DFT results

[DFT (PBE)] Co4 Ge1 Mg1 in P-6m2, at 5 GPa: change in cell volume = -3.272 %
[DFT (PBEsol)] Ca1 Cr1 O6 Y2 in R-3, at 8 GPa: change in cell volume = -5.900 %
[DFT (PBE)] Al1 Be3 Bi2 P1 in P-6m2, at 2 GPa: change in cell volume = -3.127 %
[DFT (PBEsol)] LiLaMo2O8 in I-4, at 4 GPa: change in cell volume = -5.090 %
[DFT (PBE)] I6 Li1 Na1 O16 in P-4, at 10 GPa: change in cell volume = -22.67 %
[DFT (PBEsol)] Al2 Ba1 Hf1 O6 in P4/mmm, at 20 GPa: change in cell volume = -7.918 %
[r2SCAN meta-GGA] V2Se5 in I4/mmm, at 2 GPa: change in cell volume = -4.211 %
[DFT (PBEsol)] Al1 Ga1 O6 Sc2 in R3, at 7.5 GPa: change in cell volume = -3.729 %
[DFT (PBE)] Cl1 N1 Pb2 in R-3m, at 3 GPa: change in cell volume = -4.971 %
[DFT (PBEsol)] Cd2 La1 N4 Ta1 in I-4m2, at 6 GPa: change in cell volume = -3.709 %